First-principles data

## α-cristobalite SiO2(101) with 4.9 single silanols per nm², C atom (in C4H10O2Sb; bonded to 2 H, O and C; C-O 1.43 Å, C-C 1.51 Å) of the adsorbed product of the step O-H* + Sb(OEt)3 → O-Sb(OEt)2* + EtOH, coverage 0.61 per nm²
r2SCAN ΔSCF on r2SCAN+rVV10 geometries results
remark: not checked against measurements; the product may have lower forms; less sure, as electrons probably drifted into a level that the hole pulls down
core-level C 1s binding-energy shift (relative to C bonded to 2 H, O and C in gaseous Sb(OEt)3): -0.30 eV
final-state (screening) part of the C 1s shift (relative to C bonded to 2 H, O and C in gaseous Sb(OEt)3): -0.54 eV